compound; space group; system; functional; remark; energy relative to the unstrained cell [meV/atom]
tetragonal YPt2Ga2; I4/mmm, #139; biaxially strained by -3% in the (110) plane; DFT (PBE); doubtful; 7.278